r²SCAN predicts that Al2LaO6Pr [I-42m] (plane: (0 0 1), along: 4 1 0) has a τ_ideal of 27.3 GPa and a critical shear strain γc at peak stress of 20 %.